First-principles data

| crystal | symmetry | functional | result |
|---|---|---|---|
| BaTiP₂S₈ | P3̄ | PBEsol+DMFT | largest lasting moment of a d shell in the paramagnet 0.000 μB; largest instantaneous moment of a d shell 1.441 μB |
| BaPdSn | P6₃/mmc | PBEsol+DMFT | largest lasting moment of a d shell in the paramagnet 0.014 μB; largest instantaneous moment of a d shell 0.581 μB; mass enhancement of the quasiparticles 1.004 |